Compound & Symmetry & Functional & N(E$_F$) [per eV per atom] \\
\hline
Ca$_2$Pt$_4$SnSb$_3$ & #115 & r²SCAN & 0.48 \\
Pd$_2$SbTe & #187 & r²SCAN & 0.49 \\
SrPt$_5$Si$_3$ & #63 & r²SCAN & 0.33 \\
Ba$_5$Ga$_2$Sb & #140 & r²SCAN & 0.45 \\
Ca$_2$Rh$_5$InGa$_2$ & #127 & r²SCAN & 0.39 \\
Y$_2$NbRu$_3$ & #65 & r²SCAN & 0.29 \\
La$_4$PdSn & #11 & r²SCAN & 1.04 \\
LaYRuPd & #216 & r²SCAN & 0.57 \\
SrCuMnTe$_3$ & #63 & r²SCAN+rVV10 & 0.43 \\
Y$_3$Ni$_2$Ga$_7$ & #65 & r²SCAN & 0.44 \\
SrMnTa2N4 & Cmcm & r²SCAN & 0.057 \\
Sr$_2$PdIn$_6$ & #164 & r²SCAN & 0.47 \\
Sc$_2$Ni$_2$Ag & #127 & r²SCAN & 0.74 \\
Ti$_8$VSn$_2$ & #71 & r²SCAN & 0.70 \\
Pt2NiAl & P4/mmm & r²SCAN & 0.42 \\
TiRh3 & P63/mmc & r²SCAN & 0.76 \\